Simulation summary

## tetragonal CaAlSi (I41md), Ga-on-Si substitution, 1 in 10
r2SCAN+SOC results
remark: doubtful: it includes the strain energy of another functional's geometry
substitution energy: 0.02 eV

## WC-type TaN, H-on-N substitution, 5.56% H
PBEsol results
density of states within about 0.4 eV of the Fermi level: 0.225 states/eV per atom

## LaIr4Ge6 (I-42m), (001) surface, 13.4 Å film
r2SCAN results
surface energy: 1.23 J/m²

## monoclinic SrMg3SnN4 (Cm)
PBEsol results
bulk modulus: 102 GPa

## NaLi2Nb3Rh3In3 (Imm2)
PBEsol results
shear modulus (Hill average): 66.22 GPa
Young's modulus (Hill average): 172.4 GPa
highest zone-centre vibration of the computed cell: 411.2 cm⁻¹
energy of mixing from LiNbRhIn and NaNbRhIn in the F-43m structure: 5.729 meV/atom
Poisson's ratio (Hill average): 0.302
longitudinal speed of sound in a polycrystal: 5.255 km/s

## ScZrBi (I4/mmm), neutral Sc vacancy, 30-atom cell, from the pure elements
PET-OMat-S (machine-learned potential) results
defect formation energy: 1.39 eV

## cubic ZrNiCu4 (F-43m), vanadium-on-Zr substitution, 12.5% V
r2SCAN-L results
density of states within about 0.4 eV of the Fermi level: 0.507 states/eV per atom

## orthorhombic Zr2Ir3Ni3 (Pmmm), Co-on-Ni substitution (next to 6 Ir, 2 Ni and 4 Zr), 1 in 12
PBEsol results
density of states within about 0.4 eV of the Fermi level: 0.820 states/eV per atom

## orthorhombic CoPSe (Pbca), (001) surface plane, 5.5 Å film
HLE16 results
ionization potential: 6.05 eV

## orthorhombic AlVO4 (Cmcm)
HSE06 results
calculated band gap: 4.83 eV

## tetragonal MgPd7As2Te2 (I4/mmm), Ge-on-As substitution, 1 in 4
r2SCAN+SOC results
remark: doubtful: it includes the strain energy of another functional's geometry
substitution energy: 0.33 eV

## tetragonal Cu2PS4 (I-42m), (100) surface plane, 13.3 Å film
HSE06 results
remark: doubtful: it includes the strain energy of another functional's geometry
surface energy: 0.21 J/m²

## orthorhombic GeSi8C3 (Pmm2), neutral C monovacancy (next to 2 C), 48-atom cell, from the pure elements
r2SCAN+rVV10 results
remark: doubtful
defect formation energy: 1.47 eV

## tetragonal Sr2Sb2Te (I4/mmm), (101) surface plane, 8.3 Å film
PBEsol results
electron affinity: 2.53 eV

## orthorhombic Zr2Ru3PdSi3 (Amm2)
WC results
density of states within about 0.2 eV of the Fermi level: 0.685 states/eV per atom

## tetragonal CaMnRhP2 (I-4m2), (100) surface plane, 3.9 Å film
PBEsol results
density of states within about 0.2 eV of the Fermi level: 0.608 states/eV per atom
spin polarisation near the Fermi level: -27.55 %
largest spin moment on one atom: 3.240 μB